Simulation summary

When an O atom (bonded to 2 Si at 1.60 to 1.63 Å with an angle of 136°; 4.9 Å from the defect's centre; 1.7 Å into the amorphous SiO2 from the SiO2/HfO2 interface nearest the channel's upper face) at an O vacancy (charge 0; 0.1 Å into the amorphous HfO2 from the SiO2/HfO2 interface nearest the channel's upper face) in a stack of HfO2/SiO2 gate stack on Si(001) is calculated with PBEsol ΔSCF on HSE06 geometries (remark: atoms' shifts narrowly missed their lab check; one small model of the interface; includes a wider rearrangement of the stack; atoms move off their sites), the core-level O 1s binding-energy shift (relative to the same atom without the defect) is -0.03 eV, the initial-state part of the O 1s shift (relative to the same atom without the defect) is -0.06 eV and the final-state (screening) part of the O 1s shift (relative to the same atom without the defect) is 0.03 eV.